Calculated properties

According to r2SCAN meta-GGA, Co_Hf in baddeleyite-type hafnia (net spin 5 μB at charge 0 and 4 μB at charge -1) (remark: the same atoms are lower as another defect; the spin is unsure; such energies were too low in their lab check) has a vertical emission energy for radiative electron capture at charge state 0 of 3.36 eV.
According to r2SCAN meta-GGA, an O atom (bonded to 2 In and 1 Ga; 3.88 Å from the defect) at interstitial H (charge -1; as a hydroxyl; nearest metals Ga at 2.3 Å, Ga at 2.5 Å, Zn at 2.8 Å, In at 2.9 Å and In at 3.0 Å) in amorphous InGaZnO4 (remark: such values missed their lab check; a learned potential made the glass; it may ionize in a larger cell; metals trap two of the electrons, and in HSE06 such forms are almost never as stable as charge +1; includes a lasting rearrangement of the glass) has a C_Q (e²qQ/h) of ¹⁷O of 5.32 MHz and a ηQ of 0.17.
At the ωB97M-V/SMD//B3LYP-D4 level, the transition state in the aqueous cleavage of the Ge-H bond of GeH(GeH3)2-H (a cluster model of germanium) by water (1 further explicit water, in pure water, direct path with no adduct; at this point: Ge-O forms, Ge-H breaks and H transfer) shows a Wiberg bond index of the Ge–H bond to the leaving group of 0.28, a charge of the central Ge in Knizia's intrinsic atomic orbital scheme of 0.43 e, an IAO-derived partial atomic charge on the H being displaced of -0.51 e and a bond order (Wiberg) of the nascent Ge–O bond of 0.47.
According to r2SCAN+rVV10 + harmonic transition-state theory on rescaled rev-vdW-DF2 geometries and vibrations, H penetration into Ir(111) (the most weakly bound atom of an adsorbed layer of 15.5 H atoms/nm² (9 per cell), with the others left on the surface, from its most stable site up to 2.15 Å deep to that 2.15 to 4.3 Å deep, no tunneling) (remark: not checked against measurements) has a log10 k (k in s⁻¹) at 200 °C of 6.6, a log10 k (k in s⁻¹) at 300 °C of 7.7 and a log10 k (k in s⁻¹) at 400 °C of 8.5.
According to ωB97M-V//r2SCAN+rVV10, 2,2,6,6-tetramethyl-3,5-heptanedione (enol) adsorbed on 4H-SiC(0001), with one OH on each top Si atom (coverage 0.56 per nm², intact) (remark: not checked against measurements; an idealized termination) has an energy of adsorption, negative when adsorption is favorable of -0.83 eV.
At the CCSD(T)//ωB97X-D3(BJ) level, the gas-phase dissociation Si(O)HBr → Si(O)H + Br (remark: not checked against measurements) shows a bond dissociation energy (BDE) at 0 K of 3.71 eV.
At the rev-vdW-DF2 level, EtCp adsorbed on Si-terminated IrSi(011) (axes b < a < c) shows a Bader net charge Q_ads of -1.13 e, a change in work function due to adsorption of one adsorbate per 1.57 nm² of -0.33 eV and a maximum harmonic vibrational wavenumber of the adsorbate of 3097 cm^-1.
According to r2SCAN on PBEsol geometries, Zn on Mo's site at the 1/2⟨111⟩ screw dislocation in Mo (space group Im-3m) (Burgers vector 1/2⟨111⟩, line along ⟨111⟩, one defect per 8.1 Å of line) (remark: this method missed its lab check in other metals) has a segregation energy to the dislocation, sign chosen so that positive means attraction of 0.63 eV.
According to HSE06 on r2SCAN geometries, an In atom (bonded to 5 O; 3.61 Å from the defect) at interstitial H (charge +1; as a hydroxyl; nearest metals Ga at 2.5 Å, Zn at 2.6 Å, In at 2.7 Å, In at 2.9 Å and In at 3.1 Å) in amorphous indium gallium zinc oxide with an atomic ratio of In:Ga:Zn = 3:1:1 (remark: such values missed their lab check, which had only other elements; a learned potential made the glass) has a ¹¹⁵In nuclear quadrupole coupling constant (C_Q) of 194 MHz.
At the HSE06 hybrid DFT level, a Ge_Si-V_O pair in α-quartz silica (charge -1, spin 1/2, about C1 symmetry, nucleus: O with 1 Si at 1.58 Å and 1 Ge at 1.84 Å, 1.84 Å from the atom with the most spin) (remark: a lower, rearranged state exists) shows an isotropic hyperfine parameter a for ¹⁷O of -26.8 MHz, a ¹⁷O dipolar hyperfine coupling T (A∥ = a_iso + 2T) of -3.93 MHz, a ¹⁷O quadrupole coupling constant of -5.47 MHz, a quadrupolar asymmetry parameter ηQ of 0.38, a site spin magnetisation (Voronoi-cell integration) of 0.024 electrons and a net s-electron spin within the atom's projector augmented-wave sphere of 0.003 electrons.
According to harmonic transition-state theory on RPBE//rev-vdW-DF2, the reaction CCCH2CH(O)CC* → CCCH2CHO* + C2* on W(110) (remark: the barrier may be too low, as DFT didn't follow the whole path) has a log10 kf(200 °C) in s⁻¹ of 8.2, a log10 kf(300 °C) in s⁻¹ of 9.2, a log10 kf(400 °C) in s⁻¹ of 9.9 and a log10 of the reverse rate coefficient in s⁻¹ per surface site at 300 °C, for unit coverages of the reacting species of 5.4.
According to transition-state theory on HSE06-D3(BJ)//r2SCAN+rVV10, the reaction [C2H3O2]* + MoF6 → F* + [C2H3O2]MoF5 at a full inhibitor layer of acetic acid (bound by AcOH + NH2* → C2H3O2* + NH3; 4.3 per nm²), less one molecule per cell, on amorphous Si3N4 surface with 4.3 NH2 nm⁻² and 4.3 NH nm⁻² (1.16 nm² cell, gas at 10 Pa) (remark: not checked against measurements; a higher saddle may lie on the way; an unconfirmed saddle; its edge-sharing tetrahedra may be unusually reactive; its electronic state is in doubt; one patch of a glass that a learned potential made; the by-product is still bonded; the slab has a lower form; with estimated vibrations) has a log10 of the net rate per site in s⁻¹ at 250 °C, for this reaction in the absence of competing ones of -8.7, a log10 of the net rate per site in s⁻¹ at 400 °C, for this reaction in the absence of competing ones of -6.8 and a log10 of the net rate per site in s⁻¹ at 550 °C, for this reaction in the absence of competing ones of -5.5.
According to PBE0-D3(BJ)/SMD//B3LYP-D4, acid hydrolysis of the W–O bond in the WO3 cluster model WO2(OH)-OWO2OH by aqueous H3O⁺ (3 further explicit waters, etchant at 1 mol/L, hydrolysis) (remark: this method missed its lab check; probably too high, as the hydronium must stay beside the bond; includes the metal's uptake of water; the metal may hold too few waters; forms with a further bridge, which can be much lower, were left out) has a reactant-complex free energy at 25 °C, referenced to the free reactants of 3.7 kJ/mol, a ΔG(separated reactants → TS) at 25 °C for W–O rupture of 52.1 kJ/mol and a ΔG of the product complex vs. separated reactants (25 °C) of 25.5 kJ/mol.
At the r2SCAN ΔSCF on r2SCAN+rVV10 geometries level, a surface Al atom (bonded to 6 Ru and 3 Al, and to Ta of the adsorbate; 0.1 Å below the adsorbate-free surface's top heavy atom) beside reacted Ta(NMe2)5 (split into C8H24N4Ta (on Al and Ru), C2H5N (on Al and Ru) and H (on Ru)) on bare RuAl(110) (coverage 1.00 per nm²) (remark: its lab check passed, but had no case like this; other products may be lower) shows an Al 2p3/2 relative binding energy (substrate line set to zero) of 0.09 eV, an Al 2p3/2 initial-state shift vs. the substrate line of 0.25 eV and a final-state component of the Al 2p3/2 CLS (referenced to the substrate line) of -0.16 eV.
At the a collision-limit estimate on PBE0-D3(BJ) level, the gas-phase reaction SnCl2(NMe3) → SnCl2 + NMe3 (remark: not checked against measurements) shows a log10 of the upper limit to the high-pressure-limit rate constant (s⁻¹) at 200 °C of 6.3, a log10 of the upper limit to the high-pressure-limit rate constant (s⁻¹) at 300 °C of 8.4 and a log10 of the upper limit to the high-pressure-limit rate constant (s⁻¹) at 400 °C of 9.8.
At the r2SCAN+rVV10 level, the band of the Si-H stretch of SiH bonded to three Si (one mode per cell) at the reacting site before the step Si-H* + SiMe3(NMe2) → Si-SiMe3* + HNMe2 on Si(100)-(2×1), with one H on each dimer atom (1.2 nm² cell) shows a d_avg of the bonds involved in the stretching mode of 1.493 Å and a Cartesian interatomic force constant along the bond of 16.1 eV/Å².
According to optB88-vdW//rev-vdW-DF2, the reaction Rh(C2H4)2(acac)* + H* → Rh(C2H4)2* + Hacac* on Rh(211) (Hacac: acetylacetone (enol), acac: acetylacetonate) (remark: the same calculation in rev-vdW-DF2 missed its lab check; only an estimate, as no saddle converged) has a transition-state energy relative to the separately adsorbed reactants of 1.38 eV.
At the r2SCAN on r2SCAN+rVV10 geometries level, a substitutional Y atom occupying the Hf site at the (011) wall between head-to-tail 90° domains in polar orthorhombic HfO2 (Pca21) (a twin that exchanges b and c, by the operation (a,c,b), charge -1, defect at (0.5, 0.5, 0) of the non-polar parent's cell, one defect per 74 Å² of wall) (remark: not checked against measurements; the periodic cell distorts the wall's potential step; the wall slides freely from some places; uncorrected for its images' field, which can attract the wall) shows a binding energy of the defect to the domain wall, positive for attraction of 0.097 eV.
According to HSE06 + Boltzmann transport with a constant relaxation time, B2 AuCd (space group Pm-3m) (r2SCAN structure) (remark: the same calculation in r2SCAN missed its lab check on Hall coefficients for a constant mean free path; the lattice has imaginary phonons at 295 K in one or more functionals; the mean Hall coefficient's sign depends on the scattering that is assumed) has a 295 K ordinary Hall coeff. (low field, − for electrons, + for holes) of 0.001 ×10⁻¹⁰ m³/C.
At the TASK level, complex of one oxygen vacancy and 2 hydrogen atoms near the a-HfO2/a-In2O3 interface (1.0 Å into the amorphous HfO2 from interface 1) (remark: one site in one model; the passivant doesn't stay bonded at the defect; the same calculation in HSE06 missed its lab check) shows an E(+4/+2) − EV, with EV of amorphous In2O3 of 1.72 eV.
According to DD-PBE0 on HSE06 geometries, a Mg_In-V_In pair in bixbyite indium(III) oxide (space group Ia-3) (charge 0, spin 1, on the In site with 6 O at a mean 2.18 Å and the In site with 6 O at a mean 2.19 Å, about C1 symmetry) has a total net spin on indium atoms of 0.00 electrons, a total net spin on magnesium atoms of 0.00 electrons and a total net spin on oxygen atoms of 2.00 electrons.
According to B2GP-PLYP-D3(BJ)//ωB97X-D3(BJ), dissociative electron ionisation of an isolated CoCl2(NH3) molecule into CoCl(NH3)⁺, atomic chlorine and 2 outgoing electrons (remark: not checked against measurements) has a 0 K thermochemical limit for the reaction of 10.95 eV.
According to LAK + Boltzmann transport with a constant mean free path, CaGaN (space group P4/nmm) (r2SCAN structure) (remark: not checked against measurements) has a transverse ordinary magnetoresistance Δρ/ρ0 (three-axis mean, B × mean free path = 100 T·nm) of 0.46 %, a transverse ordinary magnetoresistance Δρ/ρ0 (three-axis mean, B × mean free path = 1000 T·nm) of 24 %, an orbital Δρ/ρ (B ∥ I, three-axis average, Bℓ = 100 T nm) of 0.12 % and an orbital Δρ/ρ (B ∥ I, three-axis average, Bℓ = 1000 T nm) of 3.2 %.
At the PBEsol ΔSCF on r2SCAN geometries level, an Al atom (bonded to 1 O at 1.83 Å and 8 Ti at 2.67 to 3.16 Å; bonded to the added O; 4.1 Å into the electrode from the electrode's outer plane) at interstitial O (4.1 Å into the electrode from the electrode's outer plane) in a stack of monoclinic HfO2(001) between Ti3AlC(001) electrodes (remark: atoms' shifts narrowly missed their lab check; one small model of the interface; the stack's own moments are left out; the frozen core made Al's shifts 12% off in test molecules) shows an Al 2p core-level shift relative to the same atom in the defect-free structure of 0.51 eV, an initial-state Al 2p binding energy shift relative to the same atom in the defect-free structure of 0.41 eV and a screening part of the defect-induced Al 2p core-level shift (same atom, with vs. without the defect) of 0.10 eV.